Computed values

Q: What does MVS give for a 2D form of Ni2AsSe2?
A: The density of states N(E) averaged over approximately E_F ± 0.2 eV is 0.450 states/eV per atom.